DFT results

According to DD-PBE0 on HSE06 geometries, interstitial Sc in diamond cubic Si (Fd-3m) (charge 0, spin 3/2, about Td symmetry, nucleus: Si with 4 Si at 2.32 to 2.45 Å and 1 Sc at 2.51 Å, 2.51 Å from the atom with the most spin, mean of 4 alike) (remark: the ground state is unsure; sensitive to the k-mesh) has a spin-up minus spin-down electron count in the atom's Voronoi cell of 0.059 electrons. At the r²SCAN on HSE06 geometries level, an Al substitutional on Hf complexed with an interstitial H atom in monoclinic HfO2 (charge -1, spin 1/2, about C1 symmetry, nucleus: Hf with 7 O at 2.05 to 2.24 Å, 3.43 Å from the atom with the most spin) (remark: this charge is never the stable one) shows a spin-up minus spin-down electron count in the atom's Voronoi cell of 0.033 electrons. According to DD-PBE0 on HSE06 geometries, a Cl substitutional on C in 3C-SiC (F-43m) (3C polytype, charge +2, spin 1/2, about Td symmetry, nucleus: Si with 4 C at 1.87 to 1.90 Å, 3.13 Å from the atom with the most spin, mean of 12 alike) (remark: the cell is far too small for this state) has a spin-up minus spin-down electron count in the atom's Voronoi cell of 0.010 electrons. According to PBEsol on HSE06 geometries, a Si-on-N antisite complexed with an interstitial O atom in β-Si3N4 (charge 0, spin 1/2, on the N site with 3 Si at a mean 1.74 Å, about C1 symmetry, nucleus: Si with 3 N at 1.75 to 1.78 Å and 1 Si at 2.27 Å, 2.27 Å from the atom with the most spin) (remark: this charge is never the stable one) has a spin-up minus spin-down electron count in the atom's Voronoi cell of 0.009 electrons.